{"formula": "CsCl-type RhIn", "sg": "Pm-3m, no. 221", "xc": "OFR2", "density of states within about 0.2 eV of the Fermi level [states/eV per atom]": 0.606, "mean Fermi velocity [10⁵ m/s]": 3.789}
{"formula": "V2Ta2Mo3", "sg": "C2/m, no. 12", "case": "in the unit cell of V2W2Mo3", "xc": "PBEsol+SOC", "density of states within about 0.2 eV of the Fermi level [states/eV per atom]": 0.781}
{"formula": "Fe5Pb", "sg": "Cmmm, no. 65", "xc": "r2SCAN meta-GGA", "density of states within about 0.2 eV of the Fermi level [states/eV per atom]": 0.629, "spin polarisation near the Fermi level [%]": -49.00, "largest spin moment on one atom [μB]": 2.907}
{"formula": "Mg4IrPtAl2", "sg": "P-6m2, no. 187", "case": "-2% isotropic strain within the (0001) plane", "xc": "DFT (PBEsol)", "remark": "doubtful", "density of states within about 0.2 eV of the Fermi level [states/eV per atom]": 0.366}
{"formula": "PdAl2", "sg": "Fm-3m, no. 225", "case": "under 8 GPa", "xc": "r2SCAN+D3(BJ)-ATM", "density of states within about 0.2 eV of the Fermi level [states/eV per atom]": 0.352, "mean Fermi velocity [10⁵ m/s]": 11.29}
{"formula": "As2Te5", "sg": "C2/m, no. 12", "case": "+2% isotropic strain within the (100) plane", "xc": "vdW-DF2", "density of states within about 0.2 eV of the Fermi level [states/eV per atom]": 0.145}
{"formula": "BaIrGa2", "sg": "R-3m, no. 166", "xc": "DFT (PBEsol)", "density of states within about 0.2 eV of the Fermi level [states/eV per atom]": 0.706, "mean Fermi velocity [10⁵ m/s]": 5.205, "energy relative to the Cmcm structure [meV/atom]": 20.26}
{"formula": "Ti2NbTe4", "sg": "C2/m, no. 12", "xc": "r2SCAN meta-GGA", "remark": "doubtful: the cells may be in different spin or electronic states, so their differences needn't come from the stated change", "density of states within about 0.2 eV of the Fermi level [states/eV per atom]": 0.616, "spin polarisation near the Fermi level [%]": 22.91, "largest spin moment on one atom [μB]": 0.859}